Calculated properties

At the PET-OMAD-S (machine-learned potential) level, the (110) surface of zinc-blende ZnSe (space group F-43m) (8.1 Å film) shows a surface energy of 0.39 J/m². Experimentally, it has a surface energy of 0.6 J/m² ((110) face, fracture energy, fracture experiments).
At the LDA level, the (10-10) surface of NiFe (space group R-3m) (3.6 Å film) (remark: doubtful: it includes the strain energy of another functional's geometry) shows a surface energy of 3.13 J/m².
At the PET-OMat-S (machine-learned potential) level, the (11-20) surface of ordered Cd0.2Zn0.8Se (space group R3m) (4.0 Å thick layer) shows a surface energy of 0.21 J/m².
According to SevenNet-0 (machine-learned potential), the (11-20) surface of TiAlO3 (space group R-3) (7.4 Å film) has a surface energy of 1.21 J/m².
According to PBE, the (11-20) surface of Al3P2As (space group P3m1) (3.9 Å thick layer) (remark: doubtful: it includes the strain energy of another functional's geometry) has a surface energy of 0.65 J/m².
According to MACE-MPA-0 (machine-learned potential), the (101) surface of α-cristobalite-like CO2 (space group P41212) (9.9 Å film) has a surface energy of -0.27 J/m².
According to PBEsol, the (11-20) surface of wurtzite CuCl (space group P63mc) (3.7 Å film) has a surface energy of 0.12 J/m².
According to PBE, the (11-20) surface of CoPd (space group R-3m) (6.7 Å thick layer) has a surface energy of 1.68 J/m².
According to PBE, the (11-20) surface of CoCu (space group P-6m2) (3.7 Å thick layer) has a surface energy of 1.93 J/m².
According to PET-OMat-S (machine-learned potential), the (010) surface of TiSi (titanium monosilicide) (space group Cmmm) (8.2 Å thick layer) has a surface energy of 1.03 J/m².
According to PBEsol, the (010) surface of Hg4S2SeTe (space group Cm) (6.5 Å film) has a surface energy of 0.20 J/m².
According to LDA, the (010) surface of PdAuSn8 (space group C222) (17.4 Å thick layer) (remark: doubtful: it includes the strain energy of another functional's geometry) has a surface energy of 0.50 J/m².